Simulation summary

Crystal; System; Functional; Remark; Thermochemical threshold at 0 K [eV]
gas-phase ion-pair dissociation e⁻ + MgF(OH) → Mg(OH)⁺ + F⁻ + e⁻; -; PBE0-D3(BJ)//ωB97X-D3(BJ); not checked against measurements; 10.11
dissociative ionization channel Al(allyl)(g) + e⁻ → Al⁺(g) + allyl(g) + 2 e⁻; -; PBE0-D3(BJ)//ωB97X-D3(BJ); not checked against measurements; 8.71
gas-phase dissociative electron attachment e⁻ + GeMe3(O2CH) → GeMe2(O2CH)⁻ (rearranged) + CH3; -; r²SCAN-D4//ωB97X-D3(BJ); not checked against measurements; 1.20
gas-phase dissociative electron attachment e⁻ + CF3CF=CHF → CHF=CF⁻ + CF3; parent molecule: (Z)-1,2,3,3,3-pentafluoropropene; ωB97M-V//ωB97X-D3(BJ); not checked against measurements; 2.70